## elementary step CCHCHCHC* + O* → CCHCHCC* + OH* on Ru(10-15)
harmonic transition-state theory on rev-vdW-DF2 results
remark: this method missed its lab check on barriers
log₁₀(k_1/s⁻¹), forward step, per site with θ = 1 for each adsorbed reactant, T = 200 °C: -4.9
log₁₀(k_1/s⁻¹), forward step, per site with θ = 1 for each adsorbed reactant, T = 300 °C: -1.7
log₁₀(k_1/s⁻¹), forward step, per site with θ = 1 for each adsorbed reactant, T = 400 °C: 0.6
log10 of the reverse rate coefficient in s⁻¹ per surface site at 300 °C, for unit coverages of the reacting species: 2.5